DFT results

r2SCAN+rVV10 gives the short-circuited V(111)/Pca2_1-Hf$_{0.5}$Zr$_{0.5}$O$_2$(001)/V(111) heterostructure (8 cation planes thick, ordered alloy, bcc V strained to fit the film, abrupt single-domain model, polarization counted from cubic fluorite, at the interface that the polarization points away from) (remark: not checked against measurements; an electrode reconstructed) a 2D density of Zr(film)···V(electrode) close contacts of 17.7 per nm², a shortest Zr(film)–V(electrode) distance of 2.93 angstrom and an avg. contact length, film Zr to electrode V of 3.37 angstrom.